compound; space group; case; method; remark; result
tetragonal NbP; No. 109; free-standing wire, 0.93 nm across and running along [110],, Nb₁₀P₁₀ per period, 20 atoms in total; PBEsol on rescaled r2SCAN geometries; "partly reconstructed from the ideal cut; functionals differ widely on its moments"; maximum atomic magnetic moment 0.00 μ_B
gas-phase decomposition of the V(OH)₂⁻ anion to OH⁻ and neutral V(OH); -; -; ωB97M-V//ωB97X-D3(BJ); "not checked against measurements; a ground state's spin is unsure; spin-contaminated"; E_diss at 0 K 3.72 eV
phosphosilicate glass (PSG) with P:Si = 1:8 (Si₃₂P₄O₇₄ model); -; reaction Si-O + H2O → Si-OH + H-O of one molecule with one Si-O bond, one site chosen for a low-lying TS, d(Si–O) = 1.62 Å, ∠Si–O–Si = 132°, 4 O on the attacked Si, 2 Si on the leaving O; r2SCAN+rVV10; "this method missed its lab check on reaction energies; the glass is a bond-switching model"; reaction energy relative to the gas-phase molecule and the pristine glass (negative = exothermic) -0.45 eV
InGaZnO₄ in the amorphous phase; -; Ga atom (bonded to 4 O at 1.81 to 1.88 Å), pristine, quenched model 4; r²SCAN; "such values missed their lab check; a learned potential made the glass; the sign means little, as η is near 1"; "⁷¹Ga quadrupolar coupling constant C_Q 15.7 MHz; asymmetry parameter of the nuclear quadrupole interaction 0.94"
distorted cubic TaN(100) without adsorbates; -; "Si atom (in C3H9Si; bonded to 3 C, and to N of the surface) of reacted SiMe3(NMe2) (split into C3H9Si (on N) and C2H6N (on Ta)), at a coverage of 0.65/nm²"; PBEsol ΔSCF on r2SCAN+rVV10 geometries; "not checked against measurements; the thin slab distorts; the surface is metastable, as it has a lower form; the slab is probably too thin, so it may be 0.4 eV off; other products may be lower"; core-level Si 2p3/2 binding-energy shift (relative to Si bonded to N and 3 C in gaseous SiMe3(NMe2), after adding the adsorbate-free surface's work function) -1.08 eV
V_O with added F near the a-Al₂O₃/a-InGaZnO₄ interface; -; 1.2 Å into the a-Al₂O₃ from interface 1; r²SCAN; "one site in one model; includes a wider rearrangement of the stack; not checked against measurements"; E_bind of F (isolated-atom reference, positive = stable against loss of the atom), same charge +1 with and without the atom 6.13 eV
gaseous InF2Cl⁺; -; doublet, cation of: chlorodifluoroindium; ωB97X-D3(BJ); -; "harmonic vibrational frequency of mode 1 of 6 (ascending order) 56 cm^-1; harmonic vibrational frequency of mode 2 of 6 (ascending order) 134 cm^-1; harmonic vibrational frequency of mode 3 of 6 (ascending order) 138 cm^-1; harmonic vibrational frequency of mode 4 of 6 (ascending order) 211 cm^-1; harmonic vibrational frequency of mode 5 of 6 (ascending order) 646 cm^-1; harmonic vibrational frequency of mode 6 of 6 (ascending order) 753 cm^-1"
Al_Zn point defect close to the interface of amorphous Al₂O₃ on amorphous InGaZn₄O₇; -; 0.1 Å into the a-InGaZn₄O₇ from interface 1; HSE; "one site in one model; shallow levels aren't counted"; stable defect charge from VBM to CBM of amorphous InGaZn₄O₇ 1 e
cubic BAs; F-43m; interstitial O, neutral; HSE; from a small supercell, whose images affect the defect strongly; "nearest-neighbor O–B distance 1.38 Å; nearest-neighbor O–As distance 1.71 Å; O–As distance to the 2nd nearest As atom 2.36 Å; d(O–B) for the 2nd–3rd nearest B atoms 2.65 Å"
the gas-phase dissociative electron attachment e⁻ + BiMe → Bi⁻ + CH3; -; -; r2SCAN-D4//ωB97X-D3(BJ); not checked against measurements; thermodynamic threshold energy at 0 K 0.54 eV
trigonal Al₃Pt₂; No. 164; Pt(Al), 1-fold Wyckoff position with site symmetry -3m.; RPBE + dilute-defect thermodynamics; not checked against measurements; "effective formation energy at 300 °C in the stoichiometric crystal 2.64 eV; effective defect formation energy E_f,eff from the local Arrhenius slope of concentration at 300 °C, off-stoichiometric with 0.2 at.% excess Al 4.25 eV; effective defect formation energy E_f,eff from the local Arrhenius slope of concentration at 300 °C, off-stoichiometric with 0.2 at.% excess Pt 0.35 eV"
amorphous indium gallium oxide with an atomic In:Ga ratio of 1:5; -; "O atom (neighbours Ga at 1.85 Å (which has 4 O), Ga at 1.99 Å (5 O), In at 2.15 Å (6 O); 2.32 Å from the defect) at interstitial H (charge -1; as H on metal; nearest metals Ga at 1.6 Å, Ga at 2.0 Å, Ga at 2.4 Å, In at 3.1 Å and Ga at 3.2 Å)"; r²SCAN; "not checked against measurements; a learned potential made the glass; usually not the lowest form at this charge; without the cell's charged background, about 0.2 eV higher per unit of positive charge; with the core hole its sign may differ"; "O 1s XPS binding energy shift (initial-state approximation) referenced to the mean of all O sites in the defect-free film -1.07 eV; initial-state oxygen 1s core-electron binding energy minus that of the same atom without the defect -0.77 eV"